- La₂(CN₂)NI [Cmmm]: r2SCAN meta-GGA EFG V_zz (C) -3.95 ×10²¹ V/m², η_Q(C) 0.02, EFG V_zz (I) 1.29 ×10²¹ V/m², η_Q(I) 0.29, I quadrupolar coupling constant C_Q (absolute value) 21.5 MHz, highest I NQR frequency 6.35 MHz